formula & symmetry & theory & states at the Fermi level [per eV per atom] \\
\hline
Heusler Fe2CrGa & Fm-3m & r²SCAN & 0.53 \\
HfTiIr & #74 & r²SCAN & 0.67 \\
HfTiN & Pmn21 & r²SCAN & 0.44 \\
TlSe-type In0.5Ga0.5Te & #140 & r²SCAN+rVV10 & 0.049 \\
Ba2ZnAl4Ge3 & P-4m2 & r²SCAN & 0.25 \\
PdCu5Si2 & #71 & r²SCAN & 0.29 \\
WPd4Au & Pmmm & r²SCAN & 0.53 \\
Na2MnRuO6 & P21/c & r²SCAN+U & 0.34 \\
LaVSi3 & #194 & r²SCAN & 0.15 \\
Cs3KMn2Br9 & #164 & r²SCAN+U+rVV10 & 0.17 \\
BaMn3O6 & #12 & r²SCAN+U & 0.13 \\
LaCe2YS4 & #10 & r²SCAN & 0.70 \\
HfNb4In & #65 & r²SCAN & 0.70 \\
Y2Ir3ZnSi4 & #115 & r²SCAN & 0.45 \\
ScFeIr & Imma & r²SCAN & 0.54 \\
Ba5AgZn2 & #140 & r²SCAN & 0.93 \\
Y4Ge2N & #139 & r²SCAN & 0.70 \\
MgMoSn4 & #140 & r²SCAN & 0.74 \\
Mn5Sn & #65 & r²SCAN & 0.48 \\
AgAuTe & C2/m & r²SCAN+rVV10 & 0.11 \\
BaCoAl4Si2 & #123 & r²SCAN & 0.29 \\
TlCrBr3 & Pm-3m & r²SCAN+U+rVV10 & 0.16 \\
NbPdSi & #11 & r²SCAN & 0.50 \\
La2MgPd4Ga3 & P-4m2 & r²SCAN & 0.63 \\
BaNiIr2 & #166 & r²SCAN & 0.59 \\
Zr2NiAl8 & #123 & r²SCAN & 0.38 \\
LiAcPt2In & #119 & r²SCAN & 0.35 \\
La2Pd4Zn3In & P-4m2 & r²SCAN & 0.49 \\
Nb12ZnIn3 & #47 & r²SCAN & 1.28 \\
BaPd2InSb & P4/nmm & r²SCAN & 0.73 \\
LaAg2In3 & #71 & r²SCAN & 0.43 \\
Hf2NbSe6 & #12 & r²SCAN+rVV10 & 0.35 \\